DFT results

Crystal; Space group; System; Theory; Remark; Result
clean Ag(111) surface after uptake of 1.2 F atoms/nm²; -; 0.86 nm² surface cell; r2SCAN+rVV10; -; "average Bader charge, before surface modification, on surface Ag atoms that receive 1 added F -0.02 e; mean net atomic charge (Bader) after modification, surface Ag with 1 added F neighbors 0.17 e; ⟨d(Ag–Ag)⟩ of the intact back bonds before modification for surface Ag bonded to 1 of the added F atoms 2.881 Å; mean Ag–Ag back-bond length after modification, intact back bonds of surface Ag bonded to 1 added F 2.908 Å"
cobalt disilicide (CoSi2); Fm-3m, No. 225; vacant cobalt site neighboring an interstitial chromium atom, in a hole beside the vacant site; DFT (PBEsol); "not checked against measurements; it's magnetic in only some functionals"; "E_f − E_f(Cr_Co) -1.00 eV; formation energy relative to the most stable Cr site in the extreme Co-rich limit, where a native defect has zero formation energy 1.25 eV; formation energy relative to the most stable Cr site in the extreme Si-rich limit, where a native defect has zero formation energy 0.40 eV; formation energy relative to the most stable Cr site, at the midpoint of the chemical potential range 0.82 eV"
Ge(111), with one H on each top Ge atom, after replacing 7.2 H per nm² by F; -; removal of one surface atom as GeF(g), 1.25 nm² cell; rev-vdW-DF2//r2SCAN+rVV10; "not checked against measurements; an upper bound"; lowest-energy removal cost among the sites examined, any ligands taken off the surface 3.28 eV
TiN(100) clean surface; -; reaction W(CO)6 → W(CO)5* + CO* (dissociative adsorption), 1.16 nm² surface cell; r2SCAN+rVV10; "its electronic state is in doubt; the saddle covers only a later part of the step; the saddle may be that of another motion"; "zero point energy correction to the activation barrier from the path's start -0.02 eV; ZPE correction to the transition state energy, referenced to the separated reactants -0.05 eV"
the reaction Si3H8* → SiH3SiH2* + SiH3* on Si-terminated TaSi2(10-12) precovered with 3.9 N(CH3)2 per nm²; -; 1.53 nm² cell; r2SCAN+rVV10//rev-vdW-DF2; "the same calculation in rev-vdW-DF2 missed its lab check on clean surfaces' barriers; the surface itself rearranges; the layer rearranges into a higher form than its reference, and a lower one may exist; only an estimate, as no saddle converged; it binds differently on the clean surface; the clean surface's value is doubtful"; E_TS(covered) − E_TS(clean), both relative to the gas phase 1.83 eV
HfSiO4; I41/amd; Al on Si's site next to Ti on Hf's site, charge 0, spin 1/2, about Cs symmetry, nucleus: Al with 4 O at 1.70 to 1.83 Å, part of the defect, 1.83 Å from the atom with the most spin; PBEsol on HSE06 geometries; the isotropic part lacks core polarization; "²⁷Al Fermi contact coupling A_iso -18.3 MHz; ²⁷Al anisotropic hyperfine constant b (A∥ = a + 2b) 0.90 MHz"
AlN(10-10) with 1 ML NH2 atop surface Al and 1 ML H atop surface N (one per site); -; "band of the Al-N stretch of NH2 bonded to Al (mixed with the motion of the slab's own bonds; rock of NH2 bonded to Al; 4 modes per cell) at the reacting site before the step N-H* + Hf(NMe2)4 → N-Hf(NMe2)3* + HNMe2, cell area 0.9 nm²"; r2SCAN+rVV10; not checked against measurements; IR intensity per cell with the field normal to the surface 46 km/mol
magnesium oxide (MgO); Fm-3m, No. 225; substitutional osmium impurity at the magnesium site, charge +2, spin 1, about D4h symmetry, nucleus: Mg with 6 O at 2.04 to 2.17 Å, 3.04 Å from the atom with the most spin, mean of 8 alike; HSE06 hybrid DFT; the isotropic part lacks core polarization; "isotropic HFCC of magnesium-25 -0.98 MHz; ²⁵Mg axial hyperfine parameter b (A∥ = a + 2b) -0.19 MHz"